DFT results

When manganese boride (Mn5B6) (Cmmm, no. 65) is calculated with r2SCAN, the nearest neighbours (B–B) is 1.72 Å and the nearest neighbours (Mn–B) is 2.15 Å.

We ran r2SCAN on ZrAg2Zn3 intermetallic (P4/mmm, no. 123) and found that its nearest neighbours (Ag–Zn) is 2.72 Å and its nearest neighbours (Zr–Zn) is 2.91 Å.

When La3CoSiS7 (P6_3, no. 173) is calculated with r2SCAN, the nearest neighbours (Si–S) is 2.09 Å, the nearest neighbours (Co–S) is 2.51 Å and the nearest neighbours (La–S) is 2.85 Å.

We ran r2SCAN on Y6CuZn5 intermetallic (Immm, no. 71) and found that its nearest neighbours (Y–Cu) is 3.04 Å and its nearest neighbours (Y–Zn) is 3.06 Å.

When Ru2HfSi (P4/mmm) is calculated with r2SCAN, the nearest neighbours (Ru–Hf) is 2.66 Å and the nearest neighbours (Ru–Si) is 2.66 Å.

We ran r2SCAN+rVV10 on FrRbAt2 (R-3m, no. 166) and found that its nearest neighbours (Rb–At) is 3.76 Å and its nearest neighbours (Fr–At) is 3.97 Å.

We ran r2SCAN on YIrAl intermetallic (Pnma, no. 62) and found that its nearest neighbours (Ir–Al) is 2.58 Å and its nearest neighbours (Y–Ir) is 2.88 Å.

We ran r2SCAN on zinc scandium indium sulfide (ZnScInS3) (Cmcm, no. 63) and found that its nearest neighbours (Zn–S) is 2.28 Å, its nearest neighbours (Sc–S) is 2.60 Å and its nearest neighbours (In–S) is 3.18 Å.